Calculated properties

pseudomorphic Co overlayer on Mo(110)
functional: r2SCAN+rVV10
remark: this method missed its lab check on wetting; the reference is hcp Co, though this method puts fcc lower
formation energy per atom of monolayer 1 relative to the unstrained bulk metal (negative = wetting): 0.00 eV
energy cost per atom of growing monolayer 2 from strain-free bulk metal: 0.20 eV
energy cost per atom of growing monolayer 3 from strain-free bulk metal: 0.25 eV
areal energy cost of depositing the first monolayer from the bulk metal (negative if favorable): 0.01 J m⁻²

Cu (space group Fm-3m), Pt on Cu's site at the intrinsic stacking fault on (111)
functional: DFT-r2SCAN
net atomic charge of Pt from Bader analysis, site nearest the fault plane: -0.74 e
nearest-neighbor distance of Pt on the site nearest the fault plane: 2.57 Å
Bader charge of Pt far from the fault: -0.74 e
distance between Pt and its closest neighboring atom, far from the fault: 2.569 Å
relaxation volume at a bulk-like site far from the fault plane: 4.9 Å³

bare Mo(110) surface, reaction AlEt3 → AlEt2* + Et* (AlEt3 = triethylaluminium) at a full inhibitor layer of (dimethylamino)trimethylsilane (bound by SiMe3(NMe2) → SiC5H14N* + ½ H2; 2.0 per nm²), 1.54 nm² supercell
functional: r2SCAN+rVV10
remark: not checked against measurements; the inhibitors move aside, over an unknown barrier
apparent activation energy relative to the separated reactants: -1.37 eV
surface reaction barrier starting from the adsorbed state: 0.19 eV
inhibitor-induced shift in transition-state energy (inhibited minus uninhibited surface, each at its best site): 1.12 eV
reaction energy from the separated reactants to the adsorbed products: -2.31 eV

5-layer stack of BN in Ab Ba Ac Ca Ac stacking, stacking sequence read from the bottom up, capital letters denote anions
functional: HSE06 on r2SCAN+rVV10 geometries
remark: not checked against measurements
computed E_g: 5.47 eV

the aqueous cleavage of the Y-O bond of Y(OH)F(H2O)-OY(OH)2(H2O) (a cluster model of Y2O3) by HCl, 3 further explicit waters, etchant at 1 mol/L, its parts already together, a path on which the metal first binds the new group
functional: PBE0-D3(BJ)/SMD//B3LYP-D4
remark: this method missed its lab check; the change with temperature is unreliable; the metal has fewer neighbors than in many solids, so may react far more easily than its film; the metal may hold too few waters; ωB97M-V's barriers on metals are below measured ones; forms with a further bridge, which can be much lower, were left out
log₁₀(k_TST/s⁻¹) per bond (80 °C, [preassociated etchant] = 1 M): 6.7

SiO2(101) (α-cristobalite, 4.9 Si–CH3 nm⁻²), F atom (bonded to Si of the surface) of reacted NF3 (split into CH3F2N (with CH3 from the slab, with no bond to the surface) and F (on Si)), at a coverage of 0.61/nm²
functional: r2SCAN ΔSCF on r2SCAN+rVV10 geometries
remark: its lab check passed, but had no case like this; other products may be lower
F 1s binding energy (referenced to the vacuum level of the adsorbate-free surface, calibrated to one measured line): 691.60 eV

bixbyite In2O3 (space group Ia-3), Pt(In) center, indium site of S6 point symmetry, charge q = +1, scattering from mobile carriers omitted
functional: HSE06 (partly with r2SCAN force constants) + T-matrix and Boltzmann transport
remark: the same calculation in r2SCAN missed its lab check on dopants that give free carriers; the defect's scattering is probably a little low
defect density threshold for 10% suppression of κ_ph at T = 300 K: 2.1e+20 per cm³

amorphous InGaZnO4, O atom (bonded to 1 In and 2 Ga; 3.19 Å from the defect) at an O vacancy holding one H (charge +1; as H on metal; the missing O was bonded to 3 In and 1 Zn; nearest metals Zn at 1.9 Å, In at 2.0 Å, In at 2.4 Å, In at 2.4 Å and Ga at 3.5 Å)
functional: DFT-r2SCAN
remark: not checked against measurements; a learned potential made the glass; without the cell's charged background, about 0.2 eV higher per unit of positive charge; with the core hole its sign may differ
initial-state O 1s binding energy relative to the average for oxygen in the defect-free film: 0.20 eV
initial-state chemical shift of the O 1s XPS binding energy from the same atom's defect-free value: 0.02 eV

Ru atom dissolved interstitially in amorphous Ta3N5, charge +4 e, most stable site in each amorphous cell, cell-averaged
functional: DFT-r2SCAN
remark: this method missed its lab check; a learned potential made the glass
d_min(Ru–X), X = any neighbouring atom: 1.90 Å

an extra Al atom in amorphous GeO2, mean over cells' lowest sites
functional: HSE06 on r2SCAN geometries
remark: not checked against measurements; a learned potential made the glass
ε(3+/+) − E_v: 1.87 eV

ZnS (space group F-43m), 30° Shockley partial, Burgers vector 1/6⟨112⟩, line along ⟨110⟩, glide plane (111), core structure: glide set, unreconstructed, dipole array with cores 18 Å apart
functional: HSE06 on r2SCAN geometries
remark: this method missed its lab check
energy of the highest occupied state above the bulk valence band maximum, taken over both cores, for a bulk band gap of 3.38 eV: 1.05 eV
E_LUMO − E_VBM(bulk), lowest over both cores (bulk E_g = 3.38 eV): 3.14 eV

a free-standing (101) film of 5 cation layers cut from tetragonal (P42/nmc) ZrO2, indexed on a 3.6 × 3.6 × 5.2 Å cell, bare
functional: r2SCAN+rVV10
remark: the same calculation in HSE06 missed its lab check; the k-mesh can miss a band edge
ionization energy from the bulk VBM averaged over both surfaces: 7.58 eV

Cu in place of one Si atom 0.6 Å below the Si-terminated hexagonal MoSi2(10-11) surface
functional: r2SCAN+rVV10 on rescaled rev-vdW-DF2 geometries
remark: the same calculation in rev-vdW-DF2 missed its lab check on pure metals
E_sub (Cu replacing Si, solid Cu and Si as references): 0.99 eV
impurity segregation energy, E(this site) − E(same site type 4.5 Å deep): -0.19 eV

gas-phase dissociative ionization e⁻ + RuCp(SiH3)(CO)2 → RuCp(SiH3)(CO) + CO⁺ + 2 e⁻
functional: r2SCAN-D4//ωB97X-D3(BJ)
remark: not checked against measurements
thermodynamic energy threshold E_thr at 0 K: 16.00 eV

a-HfO2 (6.7 OH/nm²), inhibitor layer of tris(dimethylamino)(methyl)silane (bound by SiMe(NMe2)3 + H* → SiC5H15N2* + C2H7N), 1.19 nm² supercell
functional: ωB97M-V//r2SCAN+rVV10
remark: r2SCAN+rVV10 missed its lab check on layers' densities and losses; one patch of a glass that a learned potential made; this layer may not form
ΔE per molecule added, θ = 0 → 0.8 nm⁻²: -1.42 eV
ΔE per molecule added, θ = 0.8 → 1.7 nm⁻²: -1.58 eV
ΔE per molecule added, θ = 1.7 → 2.5 nm⁻²: -0.66 eV

clean rutile TiO2(110), surface Ti atom (bonded to 5 O, and to O of the adsorbate; 1.2 Å below the adsorbate-free surface's top heavy atom) beside the adsorbed product of the step MoO2Cl2 → MoO2Cl* + Cl*, at a coverage of 0.87/nm²
functional: HSE06 ΔSCF on r2SCAN+rVV10 geometries
remark: its lab check passed, but had no case like this; the product may have lower forms; less sure for a transition metal in a compound
Ti 2p3/2 CLS relative to the substrate component: 0.30 eV

the head-to-tail 90° domain wall on (011) in polar orthorhombic (Pca21) Zr0.75Hf0.25O2, a twin that exchanges b and c, by the operation (-a,c,b), cations ordered with one Hf in each 12-atom cell
functional: LDA on r2SCAN+rVV10 geometries
remark: not checked against measurements
σ_DW: 528.7 mJ/m²
barrier for rigid one-step wall motion, O staying in its cation tetrahedron: 137.6 mJ/m²

bond scission in a free Bi(SiH3)2 molecule to form Bi(SiH3) and SiH3
functional: CCSD(T)//ωB97X-D3(BJ)
remark: not checked against measurements
energy required to break the bond at T = 0 K: 1.87 eV

amorphous Ga-Zn oxide (Ga:Zn = 1:1), O atom (bonded to 2 Ga and 1 Zn; 3.59 Å from the defect) at interstitial H (charge +1; as a hydroxyl; nearest metals Ga at 2.3 Å, Zn at 2.3 Å, Ga at 2.4 Å, Ga at 2.6 Å and Zn at 2.8 Å)
functional: HSE06 on r2SCAN geometries
remark: such values missed their lab check; a learned potential made the glass
electric quadrupole coupling constant C_Q of the O-17 nucleus: 6.01 MHz

amorphous indium gallium zinc oxide with an atomic ratio of In:Ga:Zn = 1:1:4, O atom (bonded to 2 In, 1 Ga and 1 Zn; 3.18 Å from the defect) at an O vacancy (charge 0; the missing O was bonded to 1 Ga and 3 Zn; nearest metals Zn at 1.5 Å, Ga at 1.6 Å, Zn at 2.2 Å, Zn at 2.6 Å and Zn at 2.8 Å)
functional: DFT-r2SCAN
remark: not checked against measurements; a learned potential made the glass; includes a lasting rearrangement of the glass; with the core hole its sign may differ
initial-state O 1s binding energy relative to the average for oxygen in the defect-free film: 0.18 eV
initial-state chemical shift of the O 1s XPS binding energy from the same atom's defect-free value: -0.42 eV

zinc-blende AlAs (space group F-43m), Sb on Al's site
functional: DD-RSH-CAM
emission linewidth at 300 K for electron capture by the +2 charge state: 0.29 eV

WOCl4 on clean Co(0001), coverage 1.19 per nm², reacted: split into WOCl3 (on Co) and Cl (on Co), 1 W-Cl bond opened
functional: rev-vdW-DF2
remark: the same calculation in r2SCAN+rVV10 missed its lab check; other products may be lower
reactive chemisorption energy, gas-phase reference (negative = exothermic): -3.54 eV

an isolated pair of neutral S and Zn atoms, lowest electronic state found, spin-unrestricted
functional: scalar-relativistic r2SCAN
⟨S^2⟩ at 1.8 Å separation: 0.00
⟨S^2⟩ at 2 Å separation: 0.00

amorphous indium gallium zinc oxide with an atomic ratio of In:Ga:Zn = 1:3:2, Ga atom (bonded to 4 O; 2.62 Å from the defect) at interstitial H (charge -1; as H on metal; nearest metals Ga at 1.6 Å, Zn at 2.0 Å, Ga at 2.6 Å, Ga at 2.9 Å and Ga at 3.0 Å)
functional: LAK on r2SCAN geometries
remark: such values missed their lab check; a learned potential made the glass; usually not the lowest form at this charge
⁷¹Ga QCC (C_Q): 11.2 MHz

TiH2F + F⁺ + 2e⁻ channel in the electron ionization of gas-phase TiH2F2
functional: r2SCAN-D4//ωB97X-D3(BJ)
remark: not checked against measurements
thermodynamic energy threshold E_thr at 0 K: 23.88 eV

fluorinated silicate glass (SiOF) containing 7 at.% F (Si36F8O68 cell), one He atom, at one supercell's bottleneck, ringed by 8 Si and 8 O atoms and centred 2.41 Å from the nearest atom of the empty host, with a closest He–O contact of 2.52 Å
functional: r2SCAN+rVV10
remark: not checked against measurements; the glass is a bond-switching model
gas permeation barrier, taken as the maximum insertion energy along the easiest path through the glass with respect to the free gas: 0.07 eV
diffusion energy barrier ΔE_diff (top of the easiest pathway through the glass, with the lowest-energy site as zero): 0.11 eV
zero-point energy correction to the permeation barrier: 0.03 eV

reaction Ta(N(CH3)2)* → Ta(CH3NCH2)* + H* on N-terminated ε-TaN(10-11)
functional: optB88-vdW//rev-vdW-DF2
remark: the same calculation in rev-vdW-DF2 missed its lab check; the barrier may be too low, as DFT didn't follow the whole path
barrier height from the adsorbed reactant to the transition state: 0.56 eV

reaction Pt(MeCp)(CH3)3* → Pt(MeCp)(CH2)(CH3)2* + H* on Pt(111)
functional: RPBE//rev-vdW-DF2
TS energy vs. gas-phase reactant: 1.03 eV

Si (space group Fd-3m), ordered alloy with Te on 1 of 16 Si sites, neutral Si15Te cell of symmetry F-43m, in shear on (111) along [11-2], other stresses relaxed
functional: RPBE
shear component of the Cauchy stress at an imposed shear strain of 42%: 5.99 GPa

gaseous W(CO)(N2), name: carbonyl(dinitrogen)tungsten
functional: PBE0-D3(BJ)//ωB97X-D3(BJ)
remark: not checked against measurements; a ground state's spin is unsure
ionization energy without geometry relaxation: 6.93 eV
adiabatic ionisation energy: 6.82 eV
adiabatic electron affinity (EA_a): 1.55 eV

single Pt atom on freestanding pristine monolayer 1T-HfSe2
functional: rev-vdW-DF2 on r2SCAN+rVV10 geometries
remark: not checked against measurements
cross-layer diffusion barrier starting at the landing site: 1.31 eV

bare Ru(0001) surface, reaction Ru(EtCp)(NC4H4) → C11H12NRu* + H* (by C-H scission; Ru(EtCp)(NC4H4) = (ethylcyclopentadienyl)(pyrrolyl)ruthenium), A = 1.01 nm², P = 10 Pa
functional: transition-state theory on optB88-vdW//r2SCAN+rVV10
remark: r2SCAN+rVV10 missed its lab check on sticking probabilities; crowded by its periodic images; with estimated vibrations
common logarithm of the rate coefficient for the reverse process (per second) at 250 °C: 7.7
log10 of the reaction probability per impingement at T = 250 °C: 0.0